Relaxed structures from a DFT study of these cases:
- C on O's site with added H near the interface of amorphous HfO2 on amorphous In3GaZn2O8
- C on O's site near the interface of amorphous HfO2 on amorphous In3GaZn2O8

They can include metastable forms and reference structures, such as a clean host or a free molecule. Learned potentials proposed many of the starting structures, and made any amorphous part.

A periodic cell (CGa10Hf40In30O159Zn20, charge +1, net moment 1 μB), relaxed in r2SCAN:
260
Lattice="11 0 0 0 11 0 0 0 26.6804" pbc="T T T"
In 1.723 9.261 0.246
O 4.356 5.755 0.324
O 5.074 0.012 0.509
Ga 0.843 4.086 0.727
O 3.471 8.277 0.728
In 9.63 1.834 0.928
O 10.512 5.397 0.889
Zn 5.071 1.873 1.086
O 0.406 7.793 1.123
O 7.004 5.307 1.418
Zn 6.91 7.396 1.407
O 7.414 9.666 1.481
O 8.857 7.348 1.593
In 9.624 9.393 1.771
O 0.609 2.615 1.905
O 1.95 5.069 1.946
O 0.717 10.217 1.895
In 1.901 0.954 1.995
In 4.864 9.527 1.963
In 3.65 6.526 2.095
Zn 7.226 0.415 2.303
In 8.89 5.256 2.309
O 9.253 0.407 2.448
Zn 5.912 4.128 2.441
Ga 0.732 6.455 2.393
O 3.595 2.147 2.456
O 6.449 2.288 2.467
O 9.17 3.197 2.724
O 5.383 7.625 2.736
O 3.139 10.416 2.966
Zn 3.03 3.813 3.25
O 2.107 7.327 3.318
O 4.593 5.043 3.454
O 10.509 5.905 3.643
O 5.778 10.717 3.559
In 1.539 9.245 3.689
Zn 4.235 0.858 3.903
Zn 7.765 2.475 3.908
O 10.279 9.091 3.876
In 0.018 3.367 3.952
O 7.895 5.628 4.207
O 0.747 1.253 4.251
In 9.969 0.139 4.467
In 5.76 6.62 4.617
In 9.227 7.378 4.598
O 1.854 3.99 4.735
O 7.287 8.119 4.838
O 8.017 0.706 4.858
In 6.637 9.951 5.327
O 3.595 1.293 5.617
O 7.01 3.124 5.606
O 9.764 3.629 5.587
O 3.838 7.003 5.662
Ga 8.052 4.668 5.822
O 1.844 9.418 5.766
In 2.6 5.346 6.117
In 1.607 0.957 6.208
O 6.31 5.56 6.302
O 10.625 0.014 6.484
O 9.899 7.827 6.508
Ga 3.344 8.542 6.545
O 4.807 9.71 6.468
In 7.67 1.463 6.814
Zn 5.45 3.602 6.819
Zn 0.239 9.135 6.928
Ga 4.371 0.421 7.1
O 7.525 10.397 7.182
O 3.767 4.274 7.412
O 1.001 5.556 7.389
O 5.679 1.633 7.506
In 10.675 3.927 7.52
O 8.791 5.191 7.486
O 0.878 2.18 7.854
Ga 9.147 6.96 7.904
O 2.768 0.218 7.963
O 9.052 2.303 8.057
Zn 6.195 6.158 8.086
O 2.757 8.097 8.241
In 10.303 0.605 8.529
O 6.22 4.177 8.667
O 7.533 7.51 8.664
O 0.367 9.748 8.821
Zn 1.43 6.7 8.938
In 7.028 9.563 9.021
Zn 2.216 1.862 9.251
O 10.403 7.071 9.257
In 8.073 3.742 9.426
In 4.212 4.492 9.474
Zn 5.705 1.586 9.551
O 10.189 4.338 9.641
In 2.451 9.73 9.56
O 5.3 10.662 9.574
O 4.008 2.466 9.834
O 5.218 6.436 9.787
O 8.935 10.166 9.751
O 2.595 5.687 10.248
Ga 10.42 8.859 10.269
O 7.376 2.013 10.364
O 10.513 1.183 10.504
O 2.292 0.463 10.698
O 1.253 8.12 10.735
Ga 9.848 6.002 10.778
O 8.116 5.238 10.963
In 6.991 6.957 10.975
In 3.766 7.19 11.145
O 6.562 8.953 11.084
O 1.682 2.987 11.177
In 8.573 0.63 11.301
In 10.642 3.179 11.293
O 9.136 7.725 11.309
O 3.61 9.191 11.373
Ga 5.202 10.162 11.464
Zn 0.786 0.413 11.898
In 3.515 1.915 11.874
O 4.042 4.047 12.113
O 10.718 9.769 12.112
In 2.042 4.794 12.16
O 10.946 5.412 12.157
O 5.332 0.891 12.265
O 5.413 6.701 12.523
C 9.5 2.2 12.826
In 1.209 8.317 12.816
O 7.829 10.602 12.947
In 9.023 8.827 13.105
Ga 5.075 5.027 13.226
O 2.6 6.635 13.154
O 2.337 0.944 13.44
O 10.425 1.349 13.367
Zn 8.119 3.305 13.521
O 5.097 9.831 13.653
O 6.453 4.025 13.832
O 1.098 3.879 13.945
O 10.602 7.535 13.927
Zn 5.822 8.048 13.951
O 7.664 7.693 14.089
Hf 6.291 0.378 14.192
Zn 3.276 10.382 14.276
Hf 10.905 5.602 14.385
O 9.149 4.631 14.535
O 2.209 8.745 14.648
Hf 1.114 2.03 14.758
O 4.327 5.267 14.94
O 5.144 1.926 15.108
Zn 9.814 0.479 15.228
Hf 3.131 6.973 15.3
O 8.003 0.39 15.406
O 0.572 10.908 15.418
Zn 8.239 6.671 15.557
O 4.879 7.946 15.669
O 10.403 2.372 15.767
Hf 5.755 3.9 15.807
O 1.462 5.913 15.791
O 2.417 2.382 16.204
O 3.114 10.711 16.245
O 5.807 10.753 16.186
O 9.986 5.982 16.317
O 7.461 2.809 16.373
O 6.891 5.451 16.421
Hf 9.248 3.878 16.515
Hf 1.423 9.672 16.736
Hf 4.321 1.176 16.854
O 7.629 7.949 17.044
Hf 5.798 8.927 17.183
Hf 7.735 0.937 17.338
O 2.496 7.821 17.257
O 4.581 3.424 17.364
O 10.809 8.303 17.392
O 0.139 4.117 17.61
O 9.481 10.709 17.608
Hf 0.635 6.414 17.653
Hf 2.033 3.322 17.923
O 5.918 1.288 18.32
O 9.205 2.087 18.273
O 8.607 4.658 18.258
Hf 9.033 8.819 18.319
Hf 7.054 6.043 18.37
O 5.308 7.401 18.444
O 4.476 9.91 18.514
O 7.222 10.05 18.515
O 1.3 10.659 18.49
O 3.34 1.859 18.669
O 2.188 5.187 18.715
O 0.884 2.136 19.116
Hf 10.474 0.573 19.231
O 5.958 4.823 19.351
Hf 3.618 8.157 19.402
Hf 5.218 3.008 19.46
Hf 10.057 3.682 19.466
O 10.684 5.88 19.508
O 8.352 7.211 19.488
O 1.5 7.732 19.741
O 10.003 9.516 19.975
Hf 5.89 10.701 20.037
Hf 2.495 0.672 20.103
O 6.821 2.455 20.5
Hf 1.53 5.787 20.643
O 4.516 1.048 20.726
O 9.825 1.944 20.713
O 3.627 6.574 20.662
O 8.729 4.51 20.758
O 2.718 9.715 20.751
O 5.074 9.035 20.905
O 0.628 0.189 21.006
O 0.498 3.992 21.039
O 4.268 3.696 21.144
Hf 9.294 6.365 21.147
Hf 0.697 9.081 21.191
O 7.318 10.67 21.384
O 2.295 1.925 21.721
O 0.102 6.992 21.877
Hf 7.481 3.49 21.997
Hf 0.315 2.14 22.094
O 8.022 7.626 22.089
Hf 4.396 5.499 22.231
O 6.41 5.213 22.381
O 2.255 5.642 22.54
Hf 3.897 9.141 22.602
Hf 4.148 2.152 22.656
Hf 8.199 9.54 22.664
O 1.953 8.573 22.825
O 10.216 9.406 22.785
O 4.202 0.035 23.113
O 8.86 5.389 23.096
O 6.187 2.367 23.253
O 8.903 2.621 23.27
O 4.795 7.377 23.279
O 4.033 4.055 23.629
O 0.609 0.672 23.723
O 0.445 3.251 23.815
Hf 7.262 6.601 23.807
Hf 1.351 6.872 23.83
O 8.62 10.932 24.242
O 7.27 8.663 24.263
Hf 9.734 4.204 24.533
O 3.215 1.832 24.553
Hf 7.529 1.711 24.676
Hf 10.505 10.251 24.683
O 6.135 0.196 24.917
O 10.928 5.912 24.898
O 3.732 9.207 24.861
O 5.755 5.795 24.99
O 2.802 6.311 25.058
O 0.578 8.504 25.236
Hf 4.132 0.125 25.262
Hf 1.185 1.89 25.271
O 8.057 3.516 25.49
O 8.393 6.292 25.506
Hf 3.87 4.322 25.6
Hf 4.489 7.389 25.591
Hf 7.28 9.905 26.081
O 10.853 0.56 26.196
O 10.611 3.122 26.193
O 9.287 9.158 26.215
O 2.182 3.506 26.277
Zn 6.768 4.692 26.296
Hf 10.033 7.117 26.346
O 5.296 3.15 26.356
O 2.396 0.324 26.516
O 7.937 0.964 26.626
O 6.041 8.3 26.554

A periodic cell (CGa10Hf40In30O159Zn20, charge +4), relaxed in r2SCAN:
260
Lattice="11 0 0 0 11 0 0 0 26.6804" pbc="T T T"
In 1.76 9.215 0.264
O 4.4 5.707 0.357
O 5.102 10.975 0.524
Ga 0.871 4.048 0.727
O 3.507 8.233 0.759
In 9.669 1.796 0.922
O 10.535 5.351 0.899
Zn 5.074 1.844 1.066
O 0.449 7.741 1.146
O 7.025 5.273 1.426
Zn 6.946 7.366 1.435
O 7.445 9.619 1.488
O 8.896 7.313 1.657
In 9.659 9.365 1.776
O 0.615 2.587 1.909
O 0.745 10.173 1.913
In 1.911 0.92 1.978
O 1.983 5.03 1.96
In 4.895 9.487 1.973
In 3.682 6.494 2.118
Zn 7.236 0.402 2.223
In 8.909 5.204 2.305
O 9.266 0.377 2.437
O 3.596 2.125 2.424
Zn 5.901 4.116 2.437
Ga 0.768 6.409 2.416
O 6.425 2.263 2.474
O 9.178 3.157 2.763
O 5.417 7.589 2.778
O 3.165 10.387 2.973
Zn 3.034 3.772 3.24
O 2.136 7.267 3.384
O 4.603 5.014 3.521
O 5.812 10.694 3.559
O 10.548 5.819 3.657
In 1.591 9.207 3.71
Zn 4.277 0.856 3.836
Zn 7.739 2.425 3.892
O 10.331 9.085 3.91
In 0.016 3.378 3.953
O 0.756 1.26 4.24
O 7.936 5.606 4.226
In 9.99 0.147 4.436
In 5.813 6.593 4.647
In 9.266 7.353 4.551
O 1.878 3.915 4.764
O 8.041 0.684 4.861
O 7.335 8.082 4.908
In 6.68 9.933 5.308
O 3.58 1.327 5.537
O 7.05 3.098 5.614
O 9.805 3.597 5.662
Ga 8.107 4.628 5.816
O 3.898 7.003 5.791
O 1.914 9.424 5.82
In 2.666 5.316 6.045
In 1.6 1.034 6.176
O 6.363 5.51 6.337
O 10.067 7.756 6.444
O 10.623 0.112 6.498
O 4.856 9.725 6.544
Ga 3.396 8.562 6.619
In 7.73 1.443 6.805
Zn 5.467 3.622 6.785
Zn 0.205 9.236 6.809
Ga 4.373 0.475 6.967
O 7.569 10.377 7.165
O 1.061 5.569 7.342
O 3.751 4.241 7.445
O 5.704 1.597 7.466
O 8.852 5.187 7.525
In 10.723 3.967 7.555
O 0.846 2.21 7.883
Ga 9.313 6.961 7.858
O 2.84 0.365 7.973
Zn 6.403 6.139 8.107
O 8.968 2.239 8.231
O 2.931 8.205 8.447
O 7.722 7.524 8.546
In 10.36 0.688 8.619
O 6.241 4.005 8.641
O 0.385 9.782 8.724
Zn 1.56 6.706 8.778
In 7.158 9.486 8.967
Zn 2.261 2.088 9.186
O 10.579 7.128 9.296
Zn 5.812 1.907 9.417
In 8.152 3.924 9.382
In 4.235 4.565 9.483
In 2.358 9.994 9.554
O 10.231 4.356 9.721
O 5.458 6.256 9.793
O 9.014 10.188 9.756
O 4.035 2.526 9.887
O 6.317 0.118 10.05
Ga 10.349 8.889 10.124
O 2.709 6.072 10.251
In 4.154 7.657 10.54
O 2.032 0.722 10.652
O 7.311 2.514 10.687
O 10.273 1.242 10.764
Ga 9.875 6.086 10.786
O 6.213 8.686 10.779
O 1.657 3.257 11.046
O 8.165 5.371 10.962
O 3.786 9.601 11.088
In 8.262 0.699 11.151
O 0.909 9.086 11.187
O 9.204 7.884 11.34
In 10.654 3.219 11.491
In 7.014 6.932 11.466
Ga 5.499 10.339 11.599
Zn 0.628 0.182 11.854
In 3.325 2.006 11.87
In 2.056 5.066 12.017
O 3.985 4.148 12.08
O 10.947 5.498 12.15
Zn 6.402 2.957 12.287
O 5.323 1.257 12.412
O 5.017 6.889 12.512
O 7.428 10.489 12.649
C 9.148 3.076 13.131
O 8.306 2.102 13.175
In 0.971 8.512 13.169
In 8.89 8.936 13.174
O 10.474 10.326 13.208
Ga 4.815 5.231 13.288
O 2.237 0.969 13.422
O 2.051 6.592 13.513
O 5.056 10.023 13.598
O 6.293 4.218 13.661
O 7.433 7.534 13.691
O 1.113 3.842 13.889
Zn 5.608 8.18 13.916
O 9.17 4.003 13.983
O 10.357 7.547 14.023
Hf 6.365 0.494 14.289
Hf 0.042 5.622 14.331
Zn 3.269 10.499 14.347
O 2.221 8.832 14.791
Hf 1.25 2.068 14.862
Zn 9.951 0.28 14.959
O 4.196 5.29 15.033
O 5.079 1.923 15.077
O 8.13 0.051 15.288
Zn 8.054 6.657 15.35
Hf 3.04 6.975 15.415
O 10.356 2.223 15.455
O 0.72 0.052 15.596
O 4.829 8.004 15.645
Hf 5.761 3.851 15.703
O 9.656 5.592 15.78
O 1.339 5.96 15.959
O 7.444 2.599 16.176
O 5.907 10.806 16.203
O 2.518 2.485 16.26
O 6.87 5.376 16.328
O 3.199 10.75 16.315
Hf 9.211 3.668 16.41
Hf 1.495 9.718 16.803
Hf 4.415 1.21 16.936
O 7.667 7.907 16.887
Hf 5.817 8.889 17.184
Hf 7.798 0.762 17.253
O 2.572 7.803 17.342
O 4.798 3.353 17.363
O 10.843 8.213 17.352
O 0.116 3.988 17.52
O 9.533 10.617 17.607
Hf 0.833 6.511 17.882
Hf 1.981 3.289 18.006
O 9.228 2.017 18.143
O 8.608 4.553 18.125
Hf 7.079 5.95 18.31
Hf 9.057 8.726 18.278
O 6.021 1.22 18.358
O 5.366 7.352 18.409
O 4.539 9.86 18.518
O 7.263 9.95 18.468
O 1.343 10.615 18.562
O 3.381 1.862 18.701
O 2.232 5.118 18.785
O 0.877 2.062 19.133
Hf 10.48 0.494 19.25
Hf 10.024 3.618 19.407
O 6.007 4.806 19.381
O 8.36 7.125 19.416
Hf 5.291 2.979 19.493
O 10.7 5.815 19.486
Hf 3.707 8.105 19.468
O 1.537 7.629 19.704
O 10.049 9.405 19.938
Hf 5.938 10.668 20.038
Hf 2.525 0.636 20.141
O 6.867 2.417 20.529
O 4.55 0.984 20.739
O 9.809 1.893 20.659
O 8.709 4.476 20.68
Hf 1.543 5.692 20.741
O 3.648 6.521 20.707
O 2.733 9.654 20.756
O 5.103 8.987 20.913
O 0.625 0.131 21.026
O 0.485 3.929 21.016
Hf 9.303 6.31 21.131
O 4.304 3.649 21.161
Hf 0.714 9.025 21.209
O 7.394 10.602 21.343
O 2.301 1.881 21.739
O 0.132 6.924 21.858
Hf 7.538 3.455 22.023
Hf 0.294 2.079 22.099
O 8.051 7.571 22.073
Hf 4.443 5.445 22.27
O 6.448 5.163 22.403
O 2.281 5.57 22.597
Hf 3.919 9.09 22.629
Hf 4.179 2.106 22.675
Hf 8.232 9.482 22.666
O 1.975 8.512 22.828
O 10.248 9.345 22.782
O 8.899 5.313 23.057
O 4.23 10.985 23.124
O 6.231 2.315 23.25
O 8.972 2.553 23.254
O 4.815 7.329 23.295
O 0.619 0.625 23.72
O 4.076 4.001 23.654
O 0.487 3.207 23.803
Hf 7.303 6.546 23.817
Hf 1.396 6.83 23.881
O 8.65 10.87 24.25
O 7.303 8.601 24.265
Hf 9.777 4.158 24.532
O 3.243 1.779 24.561
Hf 7.562 1.652 24.676
Hf 10.537 10.201 24.695
O 6.168 0.143 24.925
O 10.964 5.864 24.911
O 3.755 9.153 24.876
O 5.795 5.76 25.005
O 2.836 6.265 25.101
Hf 4.161 0.074 25.274
Hf 1.217 1.846 25.262
O 0.612 8.452 25.255
O 8.082 3.471 25.457
O 8.447 6.231 25.499
Hf 3.897 4.282 25.624
Hf 4.532 7.343 25.614
Hf 7.315 9.848 26.083
O 10.883 0.514 26.199
O 10.641 3.081 26.185
O 9.32 9.101 26.231
O 2.212 3.453 26.29
Zn 6.804 4.636 26.302
O 5.336 3.114 26.352
Hf 10.073 7.067 26.363
O 2.422 0.272 26.522
O 7.959 0.924 26.642
O 6.077 8.255 26.573

A periodic cell (CGa10Hf40In30O159Zn20, charge +2), relaxed in r2SCAN:
260
Lattice="11 0 0 0 11 0 0 0 26.6804" pbc="T T T"
In 1.722 9.261 0.246
O 4.353 5.759 0.328
O 5.071 0.018 0.513
Ga 0.84 4.086 0.731
O 3.47 8.278 0.732
In 9.632 1.832 0.928
O 10.511 5.396 0.892
Zn 5.065 1.879 1.085
O 0.408 7.79 1.124
O 7.003 5.311 1.418
Zn 6.91 7.399 1.413
O 7.418 9.664 1.48
O 8.858 7.347 1.597
In 9.625 9.393 1.772
O 0.607 2.613 1.907
O 0.716 10.216 1.896
In 1.902 0.953 1.99
O 1.95 5.069 1.951
In 4.861 9.527 1.961
In 3.65 6.529 2.101
Zn 7.226 0.424 2.275
In 8.888 5.252 2.308
O 9.255 0.406 2.446
Zn 5.908 4.133 2.437
Ga 0.732 6.453 2.397
O 3.591 2.15 2.452
O 6.444 2.293 2.466
O 9.171 3.195 2.731
O 5.383 7.628 2.744
O 3.139 10.42 2.971
Zn 3.025 3.815 3.247
O 2.105 7.324 3.328
O 4.592 5.043 3.462
O 5.781 10.725 3.546
O 10.51 5.897 3.648
In 1.541 9.245 3.687
Zn 4.24 0.869 3.891
Zn 7.759 2.469 3.902
O 10.283 9.09 3.882
In 0.019 3.365 3.951
O 7.9 5.619 4.214
O 0.754 1.248 4.255
In 9.975 0.139 4.464
In 5.767 6.61 4.619
In 9.234 7.374 4.596
O 1.856 3.975 4.742
O 8.023 0.701 4.848
O 7.292 8.104 4.85
In 6.64 9.946 5.296
O 3.611 1.301 5.615
O 7.021 3.112 5.613
O 9.768 3.603 5.6
O 3.846 6.997 5.669
Ga 8.059 4.656 5.823
O 1.848 9.434 5.771
In 2.619 5.332 6.11
In 1.62 0.937 6.198
O 6.314 5.544 6.31
O 10.622 0.028 6.498
O 9.913 7.822 6.511
Ga 3.348 8.542 6.535
O 4.819 9.702 6.471
In 7.702 1.449 6.802
Zn 5.462 3.591 6.823
Zn 0.229 9.153 6.924
Ga 4.401 0.426 7.08
O 7.525 10.382 7.152
O 3.776 4.261 7.423
O 1.014 5.535 7.384
O 5.71 1.627 7.516
In 10.686 3.918 7.513
O 8.802 5.177 7.492
O 0.878 2.162 7.878
Ga 9.165 6.946 7.9
O 2.801 0.222 7.954
O 9.047 2.279 8.1
Zn 6.201 6.145 8.087
O 2.763 8.091 8.237
In 10.342 0.625 8.563
O 6.231 4.162 8.689
O 7.55 7.483 8.673
O 0.391 9.769 8.833
Zn 1.448 6.684 8.914
In 7.019 9.526 8.965
Zn 2.288 1.869 9.199
O 10.426 7.065 9.254
In 8.088 3.749 9.436
In 4.223 4.498 9.481
In 2.477 9.73 9.541
Zn 5.758 1.614 9.551
O 10.194 4.335 9.641
O 5.366 10.688 9.589
O 8.951 10.128 9.68
O 4.047 2.466 9.836
O 5.231 6.447 9.79
O 2.6 5.69 10.245
Ga 10.446 8.842 10.258
O 7.4 2.057 10.476
O 10.414 1.179 10.618
O 2.29 0.474 10.655
Ga 9.857 6.009 10.78
O 1.265 8.137 10.75
O 8.131 5.241 10.99
In 6.998 6.964 10.984
O 1.716 2.989 11.14
In 3.758 7.2 11.137
O 6.625 8.979 11.086
In 8.483 0.491 11.219
In 10.696 3.199 11.28
O 9.163 7.734 11.311
O 3.645 9.206 11.339
Ga 5.235 10.165 11.463
Zn 0.823 0.371 11.869
In 3.524 1.909 11.857
O 4.053 4.045 12.106
O 10.964 5.399 12.144
O 10.714 9.787 12.132
In 2.063 4.786 12.162
O 5.334 0.895 12.276
O 5.405 6.723 12.521
In 1.192 8.298 12.826
C 9.562 2.336 12.923
O 7.858 10.639 12.962
O 2.601 6.624 13.146
In 9.031 8.826 13.117
Ga 5.04 5.058 13.231
O 2.291 0.911 13.39
O 10.239 1.403 13.416
Zn 8.001 3.297 13.436
O 5.111 9.835 13.65
O 6.421 4.071 13.846
O 1.099 3.815 13.925
O 10.588 7.502 13.917
Zn 5.817 8.05 13.965
O 7.663 7.688 14.08
Hf 6.286 0.396 14.212
Zn 3.28 10.361 14.257
Hf 10.904 5.559 14.364
O 9.208 4.471 14.48
O 2.212 8.736 14.631
Hf 1.148 1.981 14.79
O 4.3 5.27 14.946
O 5.134 1.935 15.114
Hf 3.115 6.97 15.305
O 7.992 0.429 15.411
O 0.587 10.869 15.369
Zn 9.826 0.399 15.484
Zn 8.228 6.704 15.58
O 4.864 7.952 15.673
O 10.451 2.311 15.81
Hf 5.733 3.919 15.827
O 1.444 5.888 15.768
O 2.435 2.38 16.198
O 3.104 10.713 16.22
O 5.8 10.762 16.194
O 9.95 5.943 16.252
O 7.436 2.823 16.381
O 6.865 5.477 16.413
Hf 9.254 3.835 16.502
Hf 1.433 9.652 16.743
Hf 4.306 1.174 16.861
O 7.621 7.971 17.041
O 2.462 7.81 17.226
Hf 5.784 8.93 17.189
Hf 7.694 0.953 17.352
O 4.55 3.44 17.372
O 10.784 8.288 17.376
O 0.138 4.128 17.591
Hf 0.614 6.397 17.633
O 9.481 10.722 17.568
Hf 2.037 3.335 17.922
O 8.613 4.672 18.222
O 5.892 1.298 18.325
O 9.189 2.095 18.257
Hf 9.024 8.826 18.326
Hf 7.055 6.044 18.37
O 5.306 7.411 18.451
O 4.465 9.92 18.51
O 7.222 10.071 18.521
O 1.29 10.667 18.471
O 3.326 1.86 18.667
O 2.175 5.199 18.701
O 0.874 2.153 19.103
Hf 10.47 0.589 19.228
O 5.959 4.823 19.34
Hf 3.632 8.168 19.442
Hf 5.206 3.017 19.474
Hf 10.051 3.7 19.46
O 10.679 5.892 19.492
O 8.353 7.223 19.482
O 1.512 7.751 19.747
O 10.001 9.543 19.959
Hf 5.879 10.711 20.048
Hf 2.486 0.685 20.113
O 6.813 2.455 20.497
Hf 1.526 5.802 20.641
O 4.504 1.056 20.73
O 9.816 1.96 20.699
O 8.704 4.524 20.73
O 3.628 6.564 20.661
O 2.711 9.736 20.763
O 5.058 9.037 20.907
O 0.616 0.204 20.997
O 0.482 4.009 21.033
O 4.26 3.704 21.149
Hf 9.289 6.368 21.15
Hf 0.693 9.093 21.195
O 7.3 10.668 21.394
O 2.283 1.939 21.724
O 0.099 7.002 21.864
Hf 7.483 3.492 21.996
Hf 0.299 2.153 22.099
O 8.018 7.626 22.086
Hf 4.392 5.506 22.247
O 6.407 5.211 22.384
O 2.247 5.649 22.537
Hf 3.885 9.151 22.623
Hf 4.141 2.161 22.665
Hf 8.191 9.539 22.671
O 1.945 8.581 22.827
O 10.209 9.41 22.778
O 4.198 0.045 23.118
O 8.862 5.383 23.081
O 6.185 2.37 23.249
O 8.906 2.621 23.264
O 4.786 7.385 23.278
O 4.027 4.059 23.636
O 0.6 0.679 23.717
O 0.441 3.261 23.816
Hf 7.264 6.595 23.809
Hf 1.35 6.874 23.836
O 8.617 10.929 24.245
O 7.27 8.654 24.268
Hf 9.727 4.212 24.54
O 3.21 1.837 24.557
Hf 7.526 1.709 24.674
Hf 10.505 10.252 24.682
O 6.134 0.195 24.918
O 10.929 5.914 24.899
O 3.729 9.212 24.864
O 5.754 5.802 24.991
O 2.801 6.314 25.058
O 0.578 8.505 25.235
Hf 4.13 0.132 25.269
Hf 1.18 1.894 25.269
O 8.047 3.514 25.483
O 8.403 6.272 25.497
Hf 3.861 4.327 25.608
Hf 4.489 7.392 25.597
Hf 7.282 9.903 26.082
O 10.851 0.56 26.193
O 10.605 3.123 26.193
O 9.287 9.154 26.213
O 2.176 3.506 26.281
Zn 6.762 4.689 26.297
Hf 10.034 7.117 26.35
O 5.29 3.155 26.357
O 2.392 0.325 26.517
O 7.933 0.965 26.629
O 6.04 8.303 26.559
